DFT results

formula	symmetry	theory	Δa/a0 in percent at a ΔV/V0 of 1%	relative change in cell parameter c (%) for a relative volume change of 1%
trigonal Sr3Fe3NbSi2O14	P321	r2SCAN+U	0.40	0.20